Calculated properties

When TaNb2Mo8 (space group C2/m) (+2% biaxial strain in the (001) plane) is calculated with r²SCAN, the calculated band gap is 0.00 eV.

When InAl2Ga2N3As2 (space group Cm) is calculated with r²SCAN, the D(E) averaged from about 0.2 eV below to about 0.2 eV above EF is 0.036 states/eV per atom.

When Cu2CdGeSeS3 (space group P1) (P1-type order, 50% pairs of dissimilar atoms) is calculated with r²SCAN, the average electron effective mass is 0.11 m₀.

We ran r2SCAN+D3(BJ) on S (space group C2/m) and found that its calculated minimum direct band gap is 1.374 eV.

We ran EV93 on OCl2 (space group I41/amd) (at 0.5 GPa) and found that its calculated band gap is 1.56 eV.

We ran GGA-PBEsol on Na2FeRuSe6 (space group R-3) and found that its cell volume per atom is 19.8 Å³/atom.

When V3SeS (space group Cmcm) is calculated with LDA (remark: doubtful: it includes the strain energy of another functional's geometry), the formation enthalpy is -0.73 eV per atom.

We ran r²SCAN on PtSeBr (space group C2/m) and found that its average electron effective mass is 0.47 m₀.